1. AgTl2GaF6 in P-3m1, trigonal: PET-MAD-S 1.6 (machine-learned potential) bulk modulus B 19 GPa
2. Al8NP7 in P-4m2, tetragonal: DFT-PBEsol atomic volume 18.8 Å^3/atom
3. Rb3LuBr4Cl2 in P-1: r2SCAN+D4 orientationally averaged electronic relative permittivity ε_r,∞ 2.564, n_∞ (orientational average) 1.601
4. TaV4 in I4/m: WC electronic density of states near the Fermi level (within about 0.4 eV) 1.581 states/eV per atom
5. LaAuCdSb2 in P3m1, trigonal, with the lattice vectors of LaAuZnSb2: DFT-HSE06 (remark: without LO-TO splitting) highest optical phonon frequency at Γ 168 cm⁻¹
6. Sn3Ge8Pb in P3m1, trigonal: AM05 atomic volume 27.5 Å^3/atom
7. Na5PS in P4/mmm, tetragonal: DFT-r2SCAN atomic volume 21.7 Å^3/atom
8. Ti2Te in P63/mmc, hexagonal: MACE-MPA-0 (machine-learned potential) frequency of the lowest Γ-point optical mode (negative values denote imaginary frequencies) 65.12 cm⁻¹
9. BaSrPb4Te6 in C2/m, -2.4% uniaxial strain along [010]: DFT-PBEsol theoretical E_g 1.25 eV
10. SrGa2Te4 in Cccm, orthorhombic: DFT-HSE06 frequency of the lowest Γ-point optical mode (negative values denote imaginary frequencies) 32.60 cm⁻¹
11. Cu2HgSnS4 in I-42m, +0.75% biaxial strain in the (001) plane: r2SCAN+SOC atomic volume 21.4 Å^3/atom
12. HfPtCu4 in F-43m, cubic: DFT-r2SCAN electron-phonon resistivity at 300 K 18.2 μΩ·cm
13. CaZn3Bi2N6 in P1, triclinic: DFT-r2SCAN atomic volume 14.8 Å^3/atom
14. MgCdSe2 in Pmc21: DFT-HSE06 (remark: doubtful: it includes the strain energy of another functional's geometry) formation energy -1.09 eV per atom
15. ScSeF in C2/m: r2SCAN+D3(BJ) (remark: without LO-TO splitting) highest optical phonon frequency at Γ 391 cm⁻¹
16. BiAlF6 in R-3, rhombohedral, at a pressure of 8 GPa: DFT-PBEsol (remark: without LO-TO splitting) highest optical phonon frequency at Γ 596 cm⁻¹